| compound | theory | base-10 logarithm of the conduction-band electron density in cm⁻³ | thermodynamic supersaturation of the donor impurity [eV] |
|---|---|---|---|
| silicon-doped AlGaN alloy (81% Al, doping level 10^18 cm^-3, growth conditions T = 1050 °C and Δμ(N) = −0.3 eV) | r²SCAN (Freysoldt) | 16.75 | 0.217 |